{"formula": "reaction GaH(AsH₃)(g) + e⁻ → GaH⁺(g) + AsH₃(g) + 2e⁻", "xc": "B2GP-PLYP-D3(BJ)//ωB97X-D3(BJ)", "remark": "not checked against measurements", "reaction threshold energy from thermochemistry at 0 K [eV]": 8.58}
{"formula": "dissociative attachment process e + CdF₂ → F⁻ + CdF in the gas phase", "xc": "PBE0-D3(BJ)//ωB97X-D3(BJ)", "remark": "not checked against measurements", "reaction threshold energy from thermochemistry at 0 K [eV]": 1.07}